Calculated properties

Crystal, Method, Remark, Thermochemical threshold energy at 0 K [eV]
gas-phase ion-pair formation e⁻ + SnMeI2 → SnI2⁻ + CH3⁺ + e⁻, B2GP-PLYP-D3(BJ)//ωB97X-D3(BJ), not checked against measurements, 8.93